Simulation summary

| Compound | Symmetry | System | Theory | Remark | Result |
|---|---|---|---|---|---|
| Ti2AgAl3 intermetallic | #166 | He_i×, 24-atom cell | r²SCAN | - | D(E) averaged from about 0.4 eV below to about 0.4 eV above E_F 0.534 states/eV per atom; electron spin polarization in an energy window around E_F -28.46 % |
| aluminum hafnium niobium carbide Al4Hf2NbC6 | #166 | vanadium-on-Hf substitution, 1 in 8 | PBEsol | - | D(E) averaged from about 0.4 eV below to about 0.4 eV above E_F 0.198 states/eV per atom |
| magnesium titanium tantalum oxide MgTiTa2O8 | #5 | V_Ta× (8-fold site), 48-atom cell, from the pure elements | r²SCAN+D3(BJ) | doubtful: it includes the strain energy of another functional's geometry | defect formation energy 17.59 eV |
| PdCaSeO6 | #149 | (11-20)-oriented surface, 7.5 Å film | MS-PBEl | doubtful: it includes the strain energy of another functional's geometry | γ_surf 1.23 J/m2 |